{"compound": "Ag₂ZnSnSe₃S", "space_group": "Cm", "method": "rev-vdW-DF2", "remark": "doubtful: it includes the strain energy of another functional's geometry", "formation energy [eV per atom]": -0.33}
{"compound": "TaW₂N₃", "space_group": "P31m", "method": "DFT-PBEsol", "remark": "without LO-TO splitting", "maximum zone-center phonon frequency (no LO-TO splitting) [cm^-1]": 712}
{"compound": "ZrIr₂Pt", "space_group": "P4/mmm", "method": "DFT-r2SCAN", "average DOS within approximately ±0.2 eV of the Fermi level [states/eV per atom]": 0.429, "mean carrier speed at the Fermi energy [10⁵ m/s]": 6.258, "direction-averaged Drude plasma frequency [eV]": 5.585, "bare in-plane plasma frequency ω_p,ab [eV]": 5.755, "intraband plasma energy for polarisation parallel to the c axis [eV]": 5.228, "direction-averaged ρλ [10⁻¹⁶ Ω m²]": 11.04}
{"compound": "V3Cr2W7", "space_group": "Immm", "system": "+3.6% biaxial strain in the (100) plane, other dimensions held", "method": "DFT-r2SCAN", "wavenumber of the lowest-lying optical phonon at the Brillouin zone centre (negative if imaginary) [cm^-1]": 105.7}
{"compound": "Ti2GaO", "space_group": "R3m", "method": "vdW-DF3-opt1", "average DOS within approximately ±0.2 eV of the Fermi level [states/eV per atom]": 0.683, "mean carrier speed at the Fermi energy [10⁵ m/s]": 2.004}
{"compound": "Ga₂PBi", "space_group": "I-42d", "method": "DFT-PBEsol", "V/N [A^3/atom]": 25.1}
{"compound": "Ta₃Mo₃Ge₂Si", "space_group": "P-62m", "method": "DFT-HSE06", "average DOS within approximately ±0.2 eV of the Fermi level [states/eV per atom]": 0.243}
{"compound": "Li2TaBiO6", "space_group": "R3", "system": "+1% biaxial strain in the (0001) plane", "method": "DFT-PBEsol", "calculated minimum direct energy gap [eV]": 1.799}